Calculated properties

* Zn2OS in Pmmn: HSE06 volume 13.6 Å³ per atom
* V₂AlC MAX phase: PET-OMAD-S (machine-learned potential) volume 11.7 Å³ per atom